Simulation summary

## Pb2Mg2SSe3 (P4mm)
WC results
direction-averaged hole mass mh (harmonic mean): 0.317 m_0

## Zr4Te3SeH4I4 (R3m)
r2SCAN+rVV10 results
direction-averaged hole mass mh (harmonic mean): 0.667 m_0